Calculated properties

Compound; System; Method; Remark; Desorption energy [eV]
otherwise clean (110)-oriented GaP surface; reaction Cl* → Cl(g) (desorption of a radical) at a surface Ga atom, one P neighbor left uncapped, A_cell = 1.25 nm²; RPBE//r2SCAN+rVV10; not checked against measurements; 2.07
otherwise clean c(4×4)α-reconstructed GaAs(001); reaction C2H5* → C2H5(g) (desorption of a radical) at a surface Ga atom, a neighbouring As bears nothing, the dimer is the middle one of its block, 1.28 nm² cell; r2SCAN+rVV10; not checked against measurements; 1.73